* InCo₇ (Fm-3m): DFT (LDA) magnetization M 1.31 μB/atom
* RhCoCuF₆ (P312), spins up-up-down: CAM-B3LYP magnetization M 0.11 μB/atom